First-principles data

When the (100) surface of Rb2GeClBr3 (Immm) (7.8 Å film) is calculated with DFT-HSE06, the surface energy γ is 0.14 J m⁻².
When the LaFeSi2(1 0 0) surface (Cmcm) (8.2 Å thick) is calculated with DFT-PBEsol, the surface energy γ is 1.75 J m⁻².
We ran DFT-r2SCAN on the Zr4NiCu(1 0 1) surface (P4/mcc) (8.0 Å thick) and found that its surface energy γ is 1.81 J m⁻².
We ran PBEsol+SOC on the (100) surface of H2MnOCl2 (Pnma) (4.4 Å film) (remark: doubtful: it includes the strain energy of another functional's geometry) and found that its surface energy γ is 0.20 J m⁻².
When the MgS(10-10) surface (P6_3mc) (10.4 Å thick) is calculated with DFT-PBEsol, the surface energy γ is 0.92 J m⁻².
We ran DFT-HSE06 on the Co2PdNi2(1 1 0) surface (I4/mmm) (5.4 Å thick) (remark: doubtful: it includes the strain energy of another functional's geometry) and found that its surface energy γ is 1.37 J m⁻².
When the La6CO5(0 1 0) surface (C2/m) (16.4 Å thick) is calculated with HISS (remark: doubtful: it includes the strain energy of another functional's geometry), the surface energy γ is 1.07 J m⁻².
We ran PET-OMat-S (machine-learned potential) on the (001) surface of LaCoGe2 (Cmcm) (8.4 Å film) and found that its surface energy γ is 1.05 J m⁻².